First-principles data

According to HSE06, a gallium-site vacancy (VGa) in cubic GaP (charge -1, spin 1, about C3v symmetry, nucleus: P with 4 Ga at 2.36 to 2.37 Å, 3.91 Å from the atom with the most spin, mean of 3 alike) (remark: the isotropic part lacks core polarization) has a ³¹P principal hyperfine coupling constant (smallest in magnitude) of 4.04 MHz, a ³¹P A-tensor principal component of second-largest magnitude of 4.27 MHz and a ³¹P HFC Azz (principal value of largest magnitude) of 21.6 MHz.